Calculated properties

The (110) surface of Mg2PdBi (P4/mmm) (9.3 Å film) was studied in r2SCAN+SOC (remark: doubtful), where its D(E) averaged from about 0.2 eV below to about 0.2 eV above EF equals 0.403 states/eV per atom.
the intermetallic Ti₂CoCu (110) surface (Fm3̄m) (4.2 Å film) was studied in PBEsol, where its D(E) averaged from about 0.2 eV below to about 0.2 eV above EF equals 1.266 states/eV per atom.